DFT results

| Crystal | Symmetry | Theory | Surface energy γ [J/m²] |
|---|---|---|---|
| V2TcCo3Si2(321) slab | Pn-3m | r2SCAN | 2.6 |